Calculated properties

According to PBEsol ΔSCF on r2SCAN geometries, the point defect Hᵢ in zinc-blende indium(III) phosphide (charge +1, atom: In with 1 H at 2.14 Å and 3 P at 2.50 Å, 2.1 Å from the defect) (remark: such values missed their lab check, which had only other elements; one k-point can split like atoms by about 0.3 eV) has an E_B(In 3d) − E_B(In 3d, perfect crystal) of 0.78 eV.

According to ωB97M-V/SMD//B3LYP-D4, the second transition state in the aqueous cleavage of the Si-O bond of Si(OH)3-OAl(OH)2(H2O) (a cluster model of a silicate of Al) by acid hydrolysis with H3O⁺ (3 further explicit waters, etchant at 1 mol/L, associative path; at this point: H transfer) has a Wiberg bond order between the central Si and the leaving O of 0.42, an intrinsic atomic orbital (IAO) charge on the Si center of 1.89 e and a partial charge on the leaving oxygen from intrinsic atomic orbital analysis of -0.85 e.